compound & theory & remark & minimum energy thermochemically required for the reaction at 0 K [eV] \\
\hline
gas-phase dissociative ionization e⁻ + WOF4(NHMe2) → WF4(NHMe2)⁺ + O + 2 e⁻ & ωB97M-V//ωB97X-D3(BJ) & not checked against measurements & 14.23 \\
neutral loss of NH2 on electron ionization of gaseous MgBr(NH2) (products: MgBr⁺ + NH2 + 2 e⁻) & r2SCAN-D4//ωB97X-D3(BJ) & not checked against measurements & 10.99 \\
gas-phase dissociative electron attachment e⁻ + AlMe3(CO) → AlMe3⁻ + CO & PBE0-D3(BJ)//ωB97X-D3(BJ) & not checked against measurements & 0.35 \\
gas-phase electron-impact dissociative ionization PbI2 + e⁻ → I⁺ + PbI + 2e⁻ & CCSD(T)//ωB97X-D3(BJ) & not checked against measurements & 12.49 \\
the gas-phase dissociative electron attachment e⁻ + RuBr(CO)4 → RuBr(CO)3⁻ + CO & PBE0-D3(BJ)//ωB97X-D3(BJ) & not checked against measurements & -1.62 \\
capture of a free electron by vapor-phase TiF4(AsH3) with dissociation to TiF4⁻ + AsH3 & PBE0-D3(BJ)//ωB97X-D3(BJ) & not checked against measurements & -1.43 \\
electron-attachment-induced cleavage of vapor-phase Nb(O)H3 into neutral Nb(O)H2 and the atomic hydrogen anion & ωB97M-V//ωB97X-D3(BJ) & not checked against measurements & 2.13 \\
formation of the Si(OH)2⁺/H⁻ ion pair in electron collisions with free SiH(OH)2 molecules & B2GP-PLYP-D3(BJ)//ωB97X-D3(BJ) & not checked against measurements & 10.19 \\
electron-attachment-induced cleavage of vapor-phase AlH3(C2H4) into neutral AlH2(C2H4) and the atomic hydrogen anion & ωB97M-V//ωB97X-D3(BJ) & not checked against measurements & 2.10 \\
gas-phase electron-impact dissociative ionization CHF2I + e⁻ → H⁺ + CF2I + 2e⁻ & B2GP-PLYP-D3(BJ)//ωB97X-D3(BJ) & this method's mean absolute error is over its lab check's limit & 17.66 \\
electron-attachment-induced cleavage of vapor-phase RuHF into neutral RuH and the atomic fluorine anion & B2GP-PLYP-D3(BJ)//ωB97X-D3(BJ) & not checked against measurements; a ground state's spin is unsure & 1.01 \\
gas-phase ion-pair formation e⁻ + HfCl4(NHMe2) → HfCl4⁻ + HNMe2⁺ + e⁻ & ωB97M-V//ωB97X-D3(BJ) & not checked against measurements & 8.17 \\